First-principles data

tetragonal FeCuF$_{4}$ (I4/mcm)
functional: r2SCAN
net magnetization: 0.0 μB/atom

MnTe (P4222)
functional: r²SCAN+rVV10
formation energy per atom: -0.5 eV atom⁻¹
measured: MnTe (NiAs type, P63/mmc): formation enthalpy -111.3 kJ/mol